{"compound": "interstitially dissolved carbon at the asymmetric 86° boundary between (8 -9 1 5) and (4 -3 -1 -15) facing planes in hcp ruthenium", "system": "site ranked 80 of 84 by stability with a machine-learned interatomic potential (1 = most stable), 0.97 solute atoms/nm²", "method": "r2SCAN + Landauer transport", "remark": "this method missed its lab check on pure metals' clean boundaries", "segregation-induced change in GB specific resistance [fΩ m²]": 0.041, "RA product [fΩ m²]": 0.855, "mean probability of electron backscattering into the (8 -9 1 5) grain for incidence from that grain [%]": 55.5, "mean probability of electron backscattering into the (4 -3 -1 -15) grain for incidence from that grain [%]": 61.2, "areal Landauer conductance [×10¹⁵ S/m²]": 0.6830}
{"compound": "Al at the coherent Σ3 (112)[1-10] twin STGB of Mo (bcc)", "system": "substituted for Mo, areal solute concentration 8.22 atoms/nm²", "method": "LAK + Landauer transport", "remark": "the same calculation in r2SCAN missed its lab check on pure metals' clean boundaries; the solute hardly binds there; the solute's site lies off the boundary plane; may not be converged", "segregation-induced change in GB specific resistance [fΩ m²]": 0.505, "RA product [fΩ m²]": 1.18, "electron reflection coefficient R (mean) [%]": 57.7, "areal Landauer conductance [×10¹⁵ S/m²]": 0.4882}
{"compound": "B solute at the Σ9 (221)[1-10] STGB in fcc Cu", "system": "interstitially segregated, 2.61 solute atoms per square nanometre", "method": "r2SCAN + Landauer transport", "remark": "this method missed its lab check on pure metals' clean boundaries; may not be converged", "segregation-induced change in GB specific resistance [fΩ m²]": 0.010, "RA product [fΩ m²]": 0.260, "electron reflection coefficient R (mean) [%]": 22.8, "areal Landauer conductance [×10¹⁵ S/m²]": 0.8792}
{"compound": "Al substituting for Ru at the Σ5 (210)[001] symmetric tilt grain boundary in CsCl-type RuAl", "system": "0.84 solute atoms per nm²", "method": "LAK + Landauer transport", "remark": "the same calculation in r2SCAN missed its lab check on pure metals' clean boundaries; may not be converged", "segregation-induced change in GB specific resistance [fΩ m²]": 0.43, "RA product [fΩ m²]": 2.38, "electron reflection coefficient R (mean) [%]": 76.0, "areal Landauer conductance [×10¹⁵ S/m²]": 0.3193}
{"compound": "O at the Σ3 (112)[1-10] symmetric tilt grain boundary in fcc Rh", "system": "interstitial, 1.41 solute atoms per nm²", "method": "LAK + Landauer transport", "remark": "the same calculation in r2SCAN missed its lab check on pure metals' clean boundaries; the functionals differ widely on the added resistance; may not be converged", "segregation-induced change in GB specific resistance [fΩ m²]": 0.013, "RA product [fΩ m²]": 0.360, "electron reflection coefficient R (mean) [%]": 45.7, "areal Landauer conductance [×10¹⁵ S/m²]": 1.268}
{"compound": "N solute at the Ir Σ5(310)[001] STGB (fcc)", "system": "interstitially segregated, 4.28 solute atoms per square nanometre", "method": "PBEsol + SOC + Landauer transport", "remark": "the same calculation in r2SCAN missed its lab check on pure metals' clean boundaries; the solute changed the boundary's structure; the functionals differ widely on the added resistance; may not be converged", "segregation-induced change in GB specific resistance [fΩ m²]": -0.056, "RA product [fΩ m²]": 0.770, "electron reflection coefficient R (mean) [%]": 60.0, "areal Landauer conductance [×10¹⁵ S/m²]": 0.7794}
{"compound": "Ag substituting for Al at the (101)[010] symmetric tilt grain boundary in θ-CuAl2", "system": "1.08 solute atoms per nm²", "method": "r2SCAN + Landauer transport", "remark": "this method missed its lab check on pure metals' clean boundaries; a lower structure of the clean boundary exists; may not be converged", "segregation-induced change in GB specific resistance [fΩ m²]": -0.022, "RA product [fΩ m²]": 0.647, "electron reflection coefficient R (mean) [%]": 38.7, "areal Landauer conductance [×10¹⁵ S/m²]": 0.5985}